DFT results

When NdCu₄Al₈ [I4/mmm] is calculated with DFT (r2SCAN), the CIE 1976 lightness is 83, the CIELAB a* is 1, the yellowness (b*) is -2 and the C*_ab is 2.
When Ca₂PtSi₃ [Fmmm] is calculated with DFT (r2SCAN), the CIE 1976 lightness is 69, the CIELAB a* is -3, the yellowness (b*) is 0.00 and the C*_ab is 3.
We ran DFT (r2SCAN) on Sr2Mo3As3 [P-6m2] and found that its CIE 1976 lightness is 72, its CIELAB a* is 0.00, its yellowness (b*) is 1 and its C*_ab is 1.
When TiRhPtZn [I-4m2] is calculated with DFT (r2SCAN), the CIE 1976 lightness is 78, the CIELAB a* is 0.00, the yellowness (b*) is 2 and the C*_ab is 2.
When AuCu3-type ThIn₃ is calculated with DFT (r2SCAN), the CIE 1976 lightness is 87, the CIELAB a* is -4, the yellowness (b*) is 2 and the C*_ab is 5.
When TiPdZn₆ [P4/mmm] is calculated with DFT (r2SCAN), the CIE 1976 lightness is 80, the CIELAB a* is -1, the yellowness (b*) is 2 and the C*_ab is 2.
When Sc4Cu2GaAl [R-3m] is calculated with DFT (r2SCAN), the CIE 1976 lightness is 75, the CIELAB a* is -2, the yellowness (b*) is 6 and the C*_ab is 6.
When Sc₃GaN [Pm3̄m] is calculated with DFT (r2SCAN), the CIE 1976 lightness is 75, the CIELAB a* is 8, the yellowness (b*) is -6 and the C*_ab is 10.
When CeCoGe [P4/nmm] is calculated with DFT (r2SCAN), the CIE 1976 lightness is 73, the CIELAB a* is 5, the yellowness (b*) is 8 and the C*_ab is 9.
When La₂Y₃S₄ [C2/m] is calculated with DFT (r2SCAN), the CIE 1976 lightness is 75, the CIELAB a* is 9, the yellowness (b*) is 16 and the C*_ab is 18.
We ran DFT (r2SCAN) on TaRuOsAl [F4̄3m] and found that its CIE 1976 lightness is 77, its CIELAB a* is 0.00, its yellowness (b*) is -3 and its C*_ab is 3.
We ran DFT (r2SCAN) on La₂MgPd₂ [P4/mbm] and found that its CIE 1976 lightness is 77, its CIELAB a* is 0.00, its yellowness (b*) is 6 and its C*_ab is 6.
We ran r2SCAN+rVV10 on Sc3In3ZrSe8 [R-3m] and found that its CIE 1976 lightness is 68, its CIELAB a* is -1, its yellowness (b*) is -3 and its C*_ab is 3.
We ran DFT (r2SCAN) on V₄MnRu [P4/mmm] and found that its CIE 1976 lightness is 81, its CIELAB a* is 0.00, its yellowness (b*) is 1 and its C*_ab is 1.
When ScTi₂Pd₈ [C2/m] is calculated with DFT (r2SCAN), the CIE 1976 lightness is 79, the CIELAB a* is 1, the yellowness (b*) is 0.00 and the C*_ab is 1.
We ran DFT (r2SCAN) on VPdCu [P4/nmm] and found that its CIE 1976 lightness is 83, its CIELAB a* is -3, its yellowness (b*) is 3 and its C*_ab is 4.